Simulation summary

Crystal	System	Functional	Remark	Result
Cd-alloyed rock-salt MgO containing 1 Cd in place of Mg per 16 formula units	stress-free, space group Im-3m	r2SCAN+rVV10	not checked against measurements	fractional contribution of oxygen to the valence band edge 0.82; fractional contribution of cadmium to the valence band edge 0.16; oxygen character of the conduction-band-edge states 0.49; magnesium character of the conduction-band-edge states 0.33; cadmium character of the conduction-band-edge states 0.18
perovskite-phase SrTiO3 with Ba occupying 6 of the Sr sites and Zr occupying 6 of the Ti sites in 8 formula units	one quasi-random cell, stress-free, space group Cm	r2SCAN+rVV10	not checked against measurements	fractional contribution of oxygen to the valence band edge 0.99; titanium character of the conduction-band-edge states 0.62; zirconium character of the conduction-band-edge states 0.29; oxygen character of the conduction-band-edge states 0.06